Computed values

Ni2Al3 (P-3m1), Ni_Al-V_Al pair; r2SCAN + transition-state theory with r2SCAN vibrations (remark: this method missed its lab check on diffusion in compounds; its lowest form is Ni vacancy plus 2 × Ni on Al's site; a lower path may exist); lg D of the migrating defect in the [001] direction (c axis), D in cm² s⁻¹, 300 °C -14.7
the Rh adatom on Rh-terminated Pnma Rh2Si(100), ideal cut, lowest-energy termination; r2SCAN + transition-state theory with r2SCAN vibrations (remark: this method missed its lab check on pure metals' adatoms); log10 of the defect diffusion coefficient along [010] in cm²/s at 300 °C -11.3; log10 of the surface diffusion coefficient for mass transport times layer thickness, δD_s in cm³/s, at 100 °C along [010] for the stoichiometric crystal -30.5; log10 of the surface diffusion coefficient for mass transport times layer thickness, δD_s in cm³/s, at 300 °C along [010] for the stoichiometric crystal -23.4; log10 of the surface diffusion coefficient for mass transport times layer thickness, δD_s in cm³/s, at 400 °C along [010] for the stoichiometric crystal -21.4
Ti vacancy on Si-terminated C49 TiSi2(021), bulk-truncated surface; RPBE + transition-state theory with r2SCAN vibrations (remark: the same calculation in r2SCAN missed its lab check on pure metals' adatoms; its lowest form is Si vacancy plus Ti vacancy plus Si adatom; a lower path may exist; another, rearranged cut of this plane is lower; this ideal face wouldn't be stable in equilibrium; an unusually large prefactor, for which the harmonic approximation is untested); log10 of the defect diffusion coefficient along [100] in cm²/s at 300 °C -20.7; log10 of the surface diffusion coefficient for mass transport times layer thickness, δD_s in cm³/s, at 100 °C along [100] for the stoichiometric crystal -48.0; log10 of the surface diffusion coefficient for mass transport times layer thickness, δD_s in cm³/s, at 300 °C along [100] for the stoichiometric crystal -33.9; log10 of the surface diffusion coefficient for mass transport times layer thickness, δD_s in cm³/s, at 400 °C along [100] for the stoichiometric crystal -30.0
NiAl (Pm-3m), Ni on Al's site paired with one Al vacancy; PBEsol + transition-state theory with r2SCAN vibrations (remark: the same calculation in r2SCAN missed its lab check on diffusion in compounds; its lowest form is Ni vacancy plus 2 × Ni on Al's site); base-10 logarithm of the defect diffusivity in cm²/s at 300 °C -20.0
copper (Fm-3m), monovacancy (VCu); PBEsol + transition-state theory with r2SCAN vibrations (remark: the same calculation in r2SCAN missed its lab check on diffusion in compounds, but not in pure metals); base-10 logarithm of the defect diffusivity in cm²/s at 300 °C -8.9
Al2Ti (Cmmm), Ti_Al-V_Al pair, with lattice parameters ordered a < b; PBEsol + transition-state theory with r2SCAN vibrations (remark: the same calculation in r2SCAN missed its lab check on diffusion in compounds); log10(D_defect,b / cm² s⁻¹) at 300 °C -17.0
vacancy left by removing one Sc atom from the Sc/Si-terminated (001) surface of CrB-type ScSi, bulk-truncated surface; RPBE + transition-state theory with r2SCAN vibrations (remark: the same calculation in r2SCAN missed its lab check on pure metals' adatoms; a lower path may exist); log10 of the defect diffusivity perpendicular to [100] in cm²/s at 300 °C -23.5; log10 of the surface-layer thickness–diffusivity product for mass transport (δD, cm^3 s^-1), 100 °C, across [100], at exact stoichiometry -56.7; log10 of the surface-layer thickness–diffusivity product for mass transport (δD, cm^3 s^-1), 300 °C, across [100], at exact stoichiometry -39.9; log10 of the surface-layer thickness–diffusivity product for mass transport (δD, cm^3 s^-1), 400 °C, across [100], at exact stoichiometry -35.3
vacancy left by removing one Si atom from the Si-terminated (001) surface of MnP-type RhSi, bulk-truncated surface, most stable termination; PBEsol + transition-state theory with r2SCAN vibrations (remark: the same calculation in r2SCAN missed its lab check on pure metals' adatoms; this ideal face wouldn't be stable in equilibrium); log10 of the defect diffusion coefficient along [010] in cm²/s at 300 °C -12.3